Simulation summary

We ran TPSS on CrFe3O6 (R3, rhombohedral) and found that its largest local magnetic moment (spin contribution) is 3.758 Bohr magnetons. We ran DFT (PBE) on Co2CuGe2 (Pmma, orthorhombic) and found that its largest local magnetic moment (spin contribution) is 0.420 Bohr magnetons.